Computed values

BaRh4Si4 (barium rhodium silicide) in I4/m, no. 87, substitutional As on the Si site (As_{Si}), sublattice concentration 1/12 by r2SCAN => length of lattice vector a 8.720 Å, lattice constant c 4.160 Å, mean dopant-site bond length (CN = 6) 2.492 Å, change in average atomic volume 0.880 %
Sc2As (scandium arsenide) in P-62m, no. 189, neutral As monovacancy (V_{As}) (site 1 of 2), in the scandium-rich limit, using a cell of 27 atoms by GAM (remark: doubtful: it includes the strain energy of another functional's geometry) => ΔEf 1.08 eV
Ti4CrAlN2 in P-6m2, (11-20) surface, 5.9 Å film by PBEsol (remark: doubtful) => surface energy 2.27 J/m2
beta-PbO2 in P42/mnm, (100) surface, 10.0 Å film by HSE06 => E_vac − E_VBM 8.55 eV
MnAlSi (manganese aluminum silicide) in Pnma, no. 62, (010) face, film 9.1 angstroms in thickness by r2SCAN (remark: doubtful: it includes the strain energy of another functional's geometry) => surface energy 2.13 J/m2
Ti3Zr3GeSi2 in P31m, no. 157, neutral Ti monovacancy (V_{Ti}), supercell of 27 atoms by PBEsol+DMFT => maximum long-time d-shell magnetic moment in the paramagnetic phase 0.221 μ_B, largest instantaneous d-shell magnetic moment 1.637 μ_B
In7Sn2 intermetallic in P-31m, no. 162, neutral In interstitial (In_{i}), in the indium-rich limit, using a cell of 27 atoms by r2SCAN (remark: doubtful: it includes the strain energy of another functional's geometry) => ΔEf 1.31 eV
Cu3Au-type Pt3Ti by r2SCAN => formation enthalpy -0.92 eV atom⁻¹